{"compound": "Ba3OS2", "space_group": "P-3m1", "system": "(10-13) surface, ending in half a plane of O over Ba, from the bulk band edges", "method": "hybrid DFT (HSE06)", "electron affinity (EA) [eV]": 1.32}
{"compound": "RuMo₂Ti₂(101) surface", "space_group": "No. 139", "system": "half a layer of Ru termination above Mo", "method": "DFT (r2SCAN)", "surface relaxation Δz of the outer Ru atoms (relative to the slab center, outward positive) [Å]": -0.27}
{"compound": "GdCoSi", "space_group": "P4/nmm", "system": "(103) surface, ending in Gd0.5Si0.5 (out of GdCoSi) over 0.5 Co (out of GdCoSi), GdCo0.5Si (out of GdCoSi), Gd0.5CoSi0.5 (out of GdCoSi) and GdCoSi", "method": "DFT (r2SCAN)", "sphere-integrated magnetic moment of the topmost gadolinium atoms [μB]": 7.04}
{"compound": "CrP₄", "space_group": "No. 15", "system": "V_Cr⁰, Cr-rich", "method": "DFT (r2SCAN)", "formation energy E_f [eV]": 2.45}
{"compound": "La3ONS2", "space_group": "C2/m", "system": "N vacancy", "method": "hybrid DFT (HSE06)", "remark": "further charges may be stable", "trap level Et − Ev (3+/2+) [eV]": 1.40, "trap depth Ec − Et (3+/2+) [eV]": 1.52, "trap level Et − Ev (2+/+) [eV]": 2.37, "trap depth Ec − Et (2+/+) [eV]": 0.56}
{"compound": "Mo₂FeS₄(001) surface", "space_group": "No. 15", "system": "half a layer of Fe termination above S", "method": "DFT (r2SCAN)", "surface relaxation Δz of the outer Fe atoms (relative to the slab center, outward positive) [Å]": -0.51}
{"compound": "monoclinic Ni₄B₃(111̄) surface", "system": "Ni termination above 2 Ni", "method": "DFT (r2SCAN)", "electron work function [eV]": 4.80}
{"compound": "RhScSi₂(100) surface", "space_group": "No. 62", "system": "Si (out of ScSi) termination above Sc (out of ScSi), Rh, Si, Si, Rh and ScSi", "method": "DFT (r2SCAN)", "electron work function [eV]": 3.94}
{"compound": "CdAt", "space_group": "No. 164", "method": "r2SCAN+rVV10", "monolayer IP [eV]": 5.72, "monolayer electron affinity χ [eV]": 3.59, "monolayer thickness between outermost atomic centers [Å]": 6.08, "lattice strain on going from bulk to free-standing monolayer [%]": 0.0, "stacking period per layer in the parent crystal [Å]": 9.57, "min. interlayer contact length [Å]": 4.31}
{"compound": "InTe", "space_group": "R3m", "system": "As on Te's site, site 3a at 0 0 0.49", "method": "r2SCAN+rVV10 with HSE06 band edges", "trap level Et − Ev (0/-) [eV]": 0.03, "trap depth Ec − Et (0/-) [eV]": 0.99}
{"compound": "Sb₂S₃", "space_group": "No. 12", "system": "V_S⁰, site 4i at 0.15 0 0.17, S-rich", "method": "r2SCAN+rVV10", "formation energy of the unrelaxed defect [eV]": 2.03, "ΔM_net [μB]": 0.0}
{"compound": "Na₂LuMoO₈P", "space_group": "No. 73", "system": "N_O, site 16f at 0.04 0.13 0.77", "method": "r2SCAN with HSE06 band edges", "remark": "further charges may be stable", "N_unpaired (q = +3)": 0.00, "N_unpaired (q = +2)": 1, "N_unpaired (q = +1)": 0.00, "N_unpaired (q = 0)": 1, "N_unpaired (q = -1)": 0.00}
{"compound": "cubic Laves phase Zn₂Hf(100) surface", "system": "half a layer of Hf termination above 2 Zn", "method": "DFT (r2SCAN)", "surface relaxation Δz of the outer Hf atoms (relative to the slab center, outward positive) [Å]": -0.27}
{"compound": "SnZnAg₂S₄", "space_group": "No. 82", "system": "Ag_Zn", "method": "r2SCAN with HSE06 band edges", "remark": "further charges may be stable", "trap level Et − Ev (0/-) [eV]": 0.68, "trap depth Ec − Et (0/-) [eV]": 0.95}
{"compound": "InCu₄Gd(111) surface", "space_group": "No. 216", "system": "3 Cu termination above In", "method": "DFT (r2SCAN)", "electron work function [eV]": 4.25}
{"compound": "CsP₇(110) surface", "space_group": "No. 57", "system": "P termination above 3 P (out of 7 P), half a layer of P, 2 P, 2 P, half a layer of P, 4 P (out of 7 P) and 2 Cs, from the bulk band edges", "method": "hybrid DFT (HSE06)", "electron affinity (EA) [eV]": 4.12}